Computed values

compound	system	functional	remark	shift of the vacuum level by the adsorbate (relative to the adsorbate-free surface) [eV]
dehydrated a-SiO2 surface carrying free OH groups (1.4 per nm²) alongside strained, exposed Si atoms	intact adsorbed Mo(C6H6)2, surface concentration Γ = 0.69 nm⁻²	r2SCAN on r2SCAN+rVV10 geometries	one small patch, and a learned potential made the glass; the surface is metastable, as it has a lower form	-1.59
hydroxylated monoclinic HfO2(-111) slab carrying 2.3 terminal OH groups, 2.3 bridging OH groups and 2.3 H2O molecules per square nanometer of surface	intact adsorbed HfCl4, surface concentration Γ = 0.76 nm⁻²	r2SCAN on r2SCAN+rVV10 geometries	a bond of the surface opens	0.98